DFT results

a free-standing (10-10) film of 6 cation layers cut from wurtzite (P63mc) AlN (3×2 cell, bare) was studied in r2SCAN+rVV10 (remark: not checked against measurements), where its cation layer 1 effective coordination number (layers numbered from the surface, mean of top and bottom) equals 3.4, its cation layer 2 effective coordination number (layers numbered from the surface, mean of top and bottom) equals 4.0 and its cation layer 3 effective coordination number (layers numbered from the surface, mean of top and bottom) equals 4.0.